DFT results

When the layered hexagonal aluminium nitride(10-10) surface [P6_3/mmc, hexagonal] (17.2 Å film) is calculated with PW91 (remark: doubtful: it includes the strain energy of another functional's geometry), the surface formation energy is 1.82 J m-2.
When the rock salt hafnium(III) nitride(0 0 1) surface (4.5 Å film) is calculated with PBEsol, the surface formation energy is 1.77 J m-2.